## Al5IrFe4 (P4/mmm, No. 123)
DFT (PBEsol) results
formation energy: -0.49 eV/atom

## Ru2Bi3ScO9 (C2/m, No. 12), under an applied pressure of 20 GPa
PBEsol+DMFT results
largest lasting moment of a d shell in the paramagnet: 0.559 μB
largest instantaneous moment of a d shell: 1.409 μB
mass enhancement of the quasiparticles: 1.845

## FeCoC (P2/m), spins parallel
hybrid DFT (HSE06) results
largest spin moment on one atom: 2.593 μB

## Te2SbAsCl2 (Cm, No. 8), in the Te2BiAsCl2 lattice
HSE06+D3(BJ) results
computed band gap: 1.23 eV

## AlIn4P4As (R3m, No. 160), -1% isotropic strain within the (11-20) plane
GFN1-xTB (tight binding) results
volume: 25.3 Å³/atom

## Bi6O8S (R-3, No. 148)
evGW0@r²SCAN results
computed band gap: 2.85 eV

## Ni3PtCo2 (P3m1, No. 156), -1.2% isotropic strain within the (0001) plane
WC results
net magnetic moment: 0.94 μB/atom

## NiSrF4 (Cmcm, No. 63)
DFT (PBEsol) results
remark: doubtful
mean electron effective mass: 1.51 m_e

## LaAg3Al2 (P6/mmm)
vdW-DF-cx results
computed band gap: 0.00 eV

## sodium trichloride (NaCl3) (R-3m, No. 166), uniaxial strain ∥ [1-100]: +0.5%
hybrid DFT (HSE06) results
computed smallest direct gap: 3.952 eV

## La4SeS3O4 (Cm), at 4 GPa
DFT (r2SCAN) results
lattice constant a: 5.911 Å
lattice constant b: 13.12 Å
lattice constant c: 5.907 Å
density: 5.764 g/cm³
mean distance to the nearest neighbour: 2.293 Å
shortest distance from Se to its first shell of neighbours: 2.218 Å

## carbon dioxide (CO2) (Pbcn, No. 60)
r²SCAN+D3(BJ) results
remark: doubtful
hole mass (harmonic mean over directions): 3.047 m_e